Simulation summary

formula, space group, system, theory, work function [eV]
MoOS, P4/nmm, "two-dimensional (2D) nanosheet, 1-layer-thick film", LDA, 5.43